crystal & symmetry & system & functional & remark & result & expt. \\
\hline
Hf5ZrC6 & #12 & neutral C vacancy (next to 4 Hf and 2 Zr), 24-atom cell, chemical potentials of the pure elements & PET-OMAD-S (machine-learned potential) & - & ΔEf 1.49 eV & - \\
ZrMoTe8 & P422 & (100) surface, 13.1 Å film & DFT (PBE) & - & ⟨dNN⟩ 2.860 Å; film thickness t from the outermost nuclear positions 10.63 Å; shortest interatomic distance 2.820 Å & - \\
zinc-blende AlAs & F-43m & (110) surface, 4.0 Å film & DFT-LDA & - & conduction band minimum below the vacuum level 3.97 eV & AlAs (F-43m): electron affinity 3.5 eV (approximate value) \\
WMoO6 & #99 & vanadium dopant on a W site, 1 out of 4 & r2SCAN meta-GGA & doubtful: the cell's symmetry or starting geometry may have kept it from a lower structure & substitution energy E_sub 1.69 eV & - \\